Calculated properties

- rhombohedral LaAlO₃, Ca_La-N_O associate: hybrid DFT (HSE06) (remark: Ca_La–N_O(+6) may not be converged) binding energy Eb for Ca_La⁺ + N_O⁴⁺ + h⁺ -> (Ca_La-N_O)⁶⁺ (positive if bound) 2.18 eV